{"formula": "amorphous In-Ga-O with In:Ga = 1:1", "case": "O atom (bonded to 1 In and 2 Ga; 3.31 Å from the defect) at an O vacancy (charge +2; the missing O was bonded to 2 In and 1 Ga; nearest metals In at 2.3 Å, In at 2.4 Å, Ga at 3.3 Å, In at 3.4 Å and In at 3.6 Å)", "xc": "DFT-r2SCAN", "remark": "not checked against measurements; a learned potential made the glass; without the cell's charged background, about 0.2 eV higher per unit of positive charge; with the core hole its sign may differ", "initial-state ΔBE(O 1s) vs. the O mean in the defect-free film [eV]": 0.18, "initial-state contribution to the O 1s binding energy shift, referenced to the same atom with no defect present [eV]": 0.23}
{"formula": "NbN (niobium(III) nitride)", "sg": "No. 187", "case": "palladium impurity atoms dissolved, chemical-potential range limited by precipitation of the pure elements or by vacancies forming spontaneously, without other compounds as competing phases", "xc": "PBEsol on r2SCAN geometries", "remark": "the same calculation in r2SCAN missed its lab check; this route is in doubt", "equilibrium activation energy Q for diffusion via N vacancies in the Nb-rich limit, measured from its lowest-energy site [eV]": 7.00, "equilibrium activation energy Q for diffusion via N vacancies in the N-rich limit, measured from its lowest-energy site [eV]": 14.99}
{"formula": "an N vacancy near the interface of SiO2 on the polar faces of Al0.25Ga0.75N", "case": "3.2 Å into the Al0.25Ga0.75N from interface 2, the N face, (000-1), of Al0.25Ga0.75N against SiO2, at a site bonded to 2 Al + 2 Ga", "xc": "DFT-HSE06", "remark": "one site in one model; includes a wider rearrangement of the stack; not converged with the cell's size; this method missed its lab check", "Fermi level position above the Al0.25Ga0.75N VBM where the stable charge state changes between +2 and +1 [eV]": 1.34, "energy from the +2/+1 defect transition level up to the Al0.25Ga0.75N CBM [eV]": 2.38, "(+2/+1) charge transition level above the a-SiO2 VBM [eV]": 2.26, "thermodynamic transition level (+2/+1), energy below the conduction band minimum of amorphous SiO2 [eV]": 5.22, "Fermi level position above the Al0.25Ga0.75N VBM where the stable charge state changes between +1 and 0 [eV]": 3.62, "energy from the +1/0 defect transition level up to the Al0.25Ga0.75N CBM [eV]": 0.10}
{"formula": "HfO2", "case": "recoiling Hf atom, monoclinic baddeleyite structure, axes a < b < c, β = 99°, bonded to 7 O, 192-atom cell at 0 K, kicked along [0.39 -0.19 -1], 57° from pointing at a bonded neighbour, on a line that passes 1.2 Å from the O atom 3.5 Å ahead, one trajectory after a recoil of 42.8 eV", "xc": "HSE06 on r2SCAN geometries", "remark": "not checked against measurements; may be off, as a trajectory didn't conserve energy well", "maximum potential energy along the trajectory relative to the perfect crystal [eV]": 30.28}
{"formula": "fourth intermediate in the aqueous cleavage of the Si-N bond of SiF3-NHSiF3 (a cluster model of silicon nitride) by HF2⁻", "case": "3 further explicit waters, etchant at 1 mol/L, associative path; at this point: adduct", "xc": "B3LYP-D4/C-PCM", "remark": "a structure keeps a stray imaginary mode", "internuclear distance of the scissile Si–N bond to the leaving group [Å]": 2.055, "interatomic distance between Si and O in the new bond [Å]": 1.769, "angle between the newly formed bond and the leaving-group bond [degrees]": 88}
{"formula": "1L Al2SSe2 (α-In2Se3 prototype, bottom→top Se-Al-S-Al-Se)", "case": "relaxation started from the polar configuration with the tetrahedral metal site below the octahedral one", "xc": "DFT (LDA)", "remark": "not checked against measurements", "cell parameter a [Å]": 3.663, "thickness measured from the bottom atomic plane to the top atomic plane [Å]": 6.01, "middle-anion height above the mean metal plane [Å]": 0.361, "2D electric polarization along the upward surface normal [pC/m]": -17.44, "V(top vacuum) − V(bottom vacuum) [V]": -1.969}
{"formula": "lateral Ti transport along the coincidence interface of the (111) face of Cu with the Si-terminated (111) face of 3C-SiC", "case": "near-coincidence 13:9 cell, rotated through 13.9°, SiC layer under -1.4% and -1.4% in-plane strain", "xc": "RPBE", "remark": "the same calculation in r2SCAN missed its lab check; an idealized interface", "energy of substitutional Ti relative to the lowest-energy Ti configuration there [eV]": 0.00, "relative energy of the substitutional Ti–vacancy pair on Cu sites, referenced to the most stable Ti state there [eV]": 0.82}
{"formula": "monoclinic zirconium(IV) oxide", "sg": "No. 14", "case": "Si_{Zr}-C_{O}, charge -1, spin 1/2, on the O site with 4 Zr at a mean 2.21 Å, about C1 symmetry, nucleus: O with 3 Zr at 2.03 to 2.13 Å, 2.71 Å from the atom with the most spin", "xc": "DFT-HSE06", "remark": "this charge is never the stable one", "smallest-magnitude principal value of the ¹⁷O hyperfine tensor [MHz]": -4.52, "¹⁷O principal hyperfine coupling constant (middle by magnitude) [MHz]": -4.93, "¹⁷O principal hyperfine coupling constant (largest in magnitude) [MHz]": -11.7, "core spin-polarisation contribution to A_iso(¹⁷O) [MHz]": 1.58}
{"formula": "InGaZnO4 (amorphous)", "case": "one Kr atom, at one cell's bottleneck, in a ring of 3 Ga, 2 In, 1 Zn and 6 O atoms, centred 0.95 Å from the nearest atom of the undisturbed glass, closest contact Kr to Zn 2.45 Å", "xc": "r2SCAN+rVV10", "remark": "not checked against measurements; a learned potential made the glass; bonds of the glass change; one of the path's saddles is unconfirmed, so the barrier may be too low; a lower path may be missing; the energy may include a settling of the glass", "diffusion energy barrier ΔE_diff (top of the easiest pathway through the glass, with the lowest-energy site as zero) [eV]": 2.65}
{"formula": "O vacancy near the HfO2/SiO2/Si0.75Ge0.25(001) interface (Si0.75Ge0.25 strained to Si)", "case": "2.6 Å into the amorphous SiO2 from interface 1, the upper (001) face of Si0.75Ge0.25 against SiO2, total charge 0, reaction: among the atoms of Si-Si + a free H atom, a step that breaks Si-H and forms Si-Si and Si-H", "xc": "r2SCAN+rVV10", "remark": "one path at one site in one model; the start was held apart, and is no minimum; not checked against measurements", "initial-state energy relative to the neutral site and a free H atom [eV]": -0.74}
{"formula": "reaction Sc(Me-amd)Cp2* → Sc(CH3NC(CH3)NCH2)Cp2* + H* on Sc/Si-terminated ScSi(010) (axes c < a < b)", "case": "Me-amd: N,N'-dimethylacetamidinate", "xc": "r2SCAN+rVV10//rev-vdW-DF2", "remark": "this method puts whole depositions too far uphill; an adsorbate's ring lies on the surface, and has nearly left its metal", "ΔE_rxn (species adsorbed separately) [eV]": 0.09}
{"formula": "single Co adatom on the Cu_0.75Ge_0.25 top layer of Cu(100)", "xc": "transition-state theory on RPBE with r2SCAN+rVV10's prefactor", "remark": "not checked against measurements; the adatom is metastable, as it's lower once it enters or rearranges the surface; the added element's arrangement is assumed", "hopping rate per path in the easiest direction at 25 °C [s⁻¹]": 5.7, "hopping rate per path in the easiest direction at 100 °C [s⁻¹]": 1400, "hopping rate per path in the easiest direction at 250 °C [s⁻¹]": 750000, "hopping rate per path in the easiest direction at 400 °C [s⁻¹]": 2.5e+07}
{"formula": "non-crystalline In–Ga–Zn oxide with [In]:[Ga]:[Zn] = 3:2:1", "case": "In atom (with a share of the trapped electrons; neighbours O at 2.13, 2.13 and 2.18 Å; nearest metal Zn at 3.04 Å; 1.7 Å from the defect) at an O vacancy (charge 0; the missing O was bonded to 2 In, 1 Ga and 1 Zn; nearest metals In at 1.7 Å, Ga at 1.8 Å, Zn at 2.2 Å, In at 2.4 Å and In at 3.4 Å)", "xc": "r2SCAN ΔSCF", "remark": "not checked against measurements; a learned potential made the glass", "core-electron binding energy shift ΔCEBE of In 3d from the In mean in the defect-free film [eV]": -0.31}
{"formula": "fully strained Al0.25Ga0.75As epilayer on GaAs(001)", "case": "interstitial H (charge -1; 4.8 Å into the Al0.25Ga0.75As from the interface; nearest its centre are H at 0.0 Å, Al at 1.7 Å and Ga at 2.5 Å) in a stack", "xc": "PBEsol on HSE06 geometries", "remark": "atoms' shifts narrowly missed their lab check; one small model of the interface; the alloy is an ordered stand-in", "defect-induced initial-state ΔEB(Al 2p) for one atom at a distance of 1.7 Å from the defect center [eV]": -0.71, "defect-induced initial-state Ga 2p binding-energy shift averaged over 3 atoms 2.5 Å from the defect center [eV]": -0.35, "defect-induced initial-state As 3d binding-energy shift averaged over 3 atoms 2.8 Å from the defect center [eV]": -0.38, "defect-induced initial-state As 3d binding-energy shift averaged over 2 atoms 2.9 Å from the defect center [eV]": -0.22, "defect-induced initial-state ΔEB(As 3d) for one atom at a distance of 3.0 Å from the defect center [eV]": -0.22, "defect-induced initial-state ΔEB(As 3d) for one atom at a distance of 4.5 Å from the defect center [eV]": -0.36}
{"formula": "α-cristobalite SiO2(101) with 4.9 Q3 silanols (single Si-OH) per nm²", "case": "reaction O-WCl4* + AlEt3 → O-WEtCl3* + AlEt2Cl (ligand swap with a co-reactant; following O-H* + WCl5 → O-WCl4* + HCl; the grafted W is bonded to one O and one OH of the surface), periodic surface cell, 1.63 nm²", "xc": "HSE06-D3(BJ)//r2SCAN+rVV10 with a ωB97M-V cluster correction", "remark": "not checked against measurements", "adsorption energy of the reactant before it reacts (negative values mean binding) [eV]": -1.36, "energy of reaction between isolated reactants and isolated products [eV]": -0.91, "reaction energy from separated reactants to adsorbed products, before desorption [eV]": -2.24, "E_des (product) [eV]": 1.33}
{"formula": "a single Nb adatom on Rh(100)", "xc": "transition-state theory on RPBE with r2SCAN+rVV10's prefactor", "remark": "the same calculation in r2SCAN+rVV10 missed its lab check on barriers; the adatom is metastable, as it's lower once it enters or rearranges the surface; the prefactor is assumed, and may be tenfold off", "per-path rate constant for adatom exchange with a surface atom at 25 °C [s⁻¹]": 1e-05, "per-path rate constant for adatom exchange with a surface atom at 100 °C [s⁻¹]": 0.031, "per-path rate constant for adatom exchange with a surface atom at 250 °C [s⁻¹]": 290, "per-path rate constant for adatom exchange with a surface atom at 400 °C [s⁻¹]": 47000}